{"compound": "LiZn2AlTe4", "space_group": "I-4", "method": "r2SCAN", "calculated band gap [eV]": 2.05}
{"compound": "Bi2WSiO8", "space_group": "I-4", "method": "r2SCAN", "formation energy [eV per atom]": -2.06}
{"compound": "LiYPd2As2", "space_group": "P-3m1", "method": "r2SCAN", "volume [Å³ per atom]": 17.4}
{"compound": "LaRhP", "space_group": "P-6m2", "method": "PBEsol with the coupling to phonons", "Sommerfeld coefficient γ [mJ/(mol K²)]": 10.97}